Q: What does BEEF-vdW give for ordered GeS0.75Se0.25Te in P3m1, trigonal?
A: The average DOS within approximately ±0.4 eV of the Fermi level is 0.642 states/eV per atom.

Task: estimate the vdW-DF3-opt2 result for CoNb5 in P2/m, monoclinic.
Answer: average DOS within approximately ±0.4 eV of the Fermi level 1.026 states/eV per atom

Q: What does hybrid DFT (HSE06) give for Rh6Li3SiGe2 in Immm, orthorhombic?
A: The average DOS within approximately ±0.4 eV of the Fermi level is 0.194 states/eV per atom, the VRH shear modulus G is 114.4 GPa, the Hill Young's modulus E_H is 288.5 GPa, the highest Gamma-point phonon wavenumber of the calculated cell is 489.9 cm-1, the ΔE_mix vs. Fm-3m LiRh2Ge and Fm-3m LiRh2Si is 2.098 meV/atom and the Poisson's ratio (Hill) is 0.261.

Q: What does optB88-vdW give for HfY2N2 in C2/m, monoclinic?
A: The average DOS within approximately ±0.4 eV of the Fermi level is 0.600 states/eV per atom.

Task: estimate the HISS result for ZnPd5 in C2/m, monoclinic.
Answer: average DOS within approximately ±0.4 eV of the Fermi level 0.694 states/eV per atom

Task: estimate the WC result for MnNb5 in P4/mmm, tetragonal.
Answer: average DOS within approximately ±0.4 eV of the Fermi level 1.024 states/eV per atom

Task: estimate the DFT (r2SCAN) result for AlB2-type TiB2 in P6/mmm.
Answer: average DOS within approximately ±0.4 eV of the Fermi level 0.135 states/eV per atom, direction-averaged ω_p 3.710 eV, free-carrier plasma energy in the ab plane 3.802 eV, directionally averaged resistivity–mean free path product 22.76 10⁻¹⁶ Ω m², ρλ figure of merit for basal-plane transport 20.92 10⁻¹⁶ Ω m² and ρ × λ parallel to the c axis 27.62 10⁻¹⁶ Ω m²

Q: What does DFT (r2SCAN) give for Sn3Co6NbZr2 in Immm, orthorhombic?
A: The average DOS within approximately ±0.4 eV of the Fermi level is 0.144 states/eV per atom, the spin polarisation of the electronic states near the Fermi level is 94.30 % and the maximum atom-resolved spin moment is 1.339 μ_B.